Calculated properties

According to PET-MAD-S 1.6 (machine-learned potential), Mo4ScTa [No. 216] has a bulk modulus of 158 GPa.